At the LAK ΔSCF on r²SCAN geometries level, an O atom (of a hydroxyl; neighbours Zn at 2.10 Å (which has 4 O), In at 2.19 Å (6 O), In at 2.19 Å (5 O); H at 0.995 Å; 0.99 Å from the defect) at interstitial H (charge -1; as a hydroxyl; nearest metals In at 2.6 Å, Zn at 2.7 Å, In at 2.7 Å, In at 2.7 Å and In at 2.8 Å) in a-In–Ga–Zn–O with cation ratio In:Ga:Zn = 2:1:2 (remark: a learned potential made the glass; it may ionize in a larger cell; metals trap two of the electrons, and in HSE06 such forms are almost never as stable as charge +1; includes a lasting rearrangement of the glass; without the cell's charged background, about 0.2 eV higher per unit of positive charge) shows a core-level O 1s binding-energy shift (relative to its element's mean in the defect-free film) of 1.20 eV. According to PBEsol ΔSCF on r²SCAN geometries, a H–O defect pair (H<sub>i</sub>–O<sub>i</sub>) in monoclinic GaInO<sub>4</sub>Zn [P2/m, No. 10] (Ga and Zn ordered in rows, charge +1, on the O site with 1 Ga at 1.94 Å and 3 In at 2.21 to 2.23 Å, atom: O with 1 H at 0.99 Å, 2 Ga at 2.00 to 2.02 Å, 1 Zn at 2.16 Å and 1 O at 2.57 Å, 1.0 Å from the defect) (remark: such values missed their lab check) has a core-level O 1s binding-energy shift (relative to the same site in the perfect crystal) of 2.06 eV and a core-level O 1s binding-energy shift (relative to the mean over O's sites in the perfect crystal) of 2.33 eV. At the HSE06 ΔSCF on r²SCAN geometries level, an O atom (neighbours Zn at 1.98 Å (which has 4 O), Zn at 2.02 Å (4 O), In at 2.18 Å (6 O), In at 2.23 Å (6 O); 3.78 Å from the defect) at an O vacancy holding one H (charge +1; as H on metal; the missing O was bonded to 4 Zn; nearest metals Zn at 1.9 Å, Zn at 2.0 Å, Zn at 2.0 Å, Zn at 2.8 Å and Zn at 3.1 Å) in a-InZnO (In:Zn = 1:5) (remark: not checked against measurements; a learned potential made the glass; without the cell's charged background, about 0.2 eV higher per unit of positive charge) shows a core-level O 1s binding-energy shift (relative to its element's mean in the defect-free film) of -0.09 eV. At the r²SCAN ΔSCF on r²SCAN+rVV10 geometries level, an O atom (bonded to H and C, and to Mo of the surface) of intact adsorbed acetic acid on clean Mo(110) (coverage 0.89 per nm²) (remark: not checked against measurements) shows a core-level O 1s binding-energy shift (relative to O bonded to H and C in gaseous AcOH, after adding the adsorbate-free surface's work function) of -1.97 eV, an initial-state part of the O 1s shift (relative to O bonded to H and C in gaseous AcOH, after adding the adsorbate-free surface's work function) of 1.27 eV and a final-state (screening) part of the O 1s shift (relative to O bonded to H and C in gaseous AcOH, after adding the adsorbate-free surface's work function) of -3.24 eV. According to PBEsol ΔSCF on HSE06 geometries, an O atom (bonded to 1 Si at 1.61 Å and 1 In at 2.00 Å with an angle of 132°; 1.8 Å from the defect's centre; 0.9 Å into the amorphous SiO2 from the interface) at an O vacancy with added 2 H (charge +2; 1.0 Å into the amorphous SiO2 from the interface) in a stack of amorphous SiO2 on amorphous InGaZnO4 (remark: atoms' shifts narrowly missed their lab check; one small model of the interface; includes a wider rearrangement of the stack; includes this model's interface dipole) has a core-level O 1s binding-energy shift (relative to the mean line inside the amorphous InGaZnO4 without the defect) of 1.27 eV, an initial-state part of the O 1s shift (relative to the mean line inside the amorphous InGaZnO4 without the defect) of 0.30 eV and a final-state (screening) part of the O 1s shift (relative to the mean line inside the amorphous InGaZnO4 without the defect) of 0.97 eV. According to PBEsol ΔSCF on HSE06+D3(BJ) geometries, an O atom (bonded to 4 Al at 1.78 to 2.05 Å; 3.1 Å into the amorphous Al2O3 from the interface) in a stack of amorphous Al2O3 on monolayer WSe2 (remark: atoms' shifts narrowly missed their lab check; one small model of the interface) has a core-level O 1s binding-energy shift (relative to the mean line inside the amorphous Al2O3) of -0.46 eV, an initial-state part of the O 1s shift (relative to the mean line inside the amorphous Al2O3) of -0.43 eV and a final-state (screening) part of the O 1s shift (relative to the mean line inside the amorphous Al2O3) of -0.03 eV. According to HSE06 ΔSCF, an O atom (bonded to 2 Si at 1.62 Å with an angle of 148°; 2.5 Å from the defect's centre; 1.0 Å into the amorphous SiO2 from the interface) at interstitial H (charge +1; 0.7 Å into the Si from the interface) in a stack of SiO<sub>2</sub>/Si(111) (remark: atoms' shifts narrowly missed their lab check; one small model of the interface) has a core-level O 1s binding-energy shift (relative to the mean line inside the amorphous SiO2 without the defect) of -0.08 eV. According to r²SCAN ΔSCF, a Sc atom occupying a Sn lattice site in rutile O<sub>2</sub>Sn (charge -1, atom: O with 2 Sn at 2.02 to 2.04 Å and 1 Sc at 2.10 Å, 2.1 Å from the defect) (remark: such values missed their lab check) has a core-level O 1s binding-energy shift (relative to the perfect crystal) of -0.88 eV, an initial-state part of the O 1s shift (relative to the perfect crystal) of -0.93 eV and a final-state (screening) part of the O 1s shift (relative to the perfect crystal) of 0.05 eV.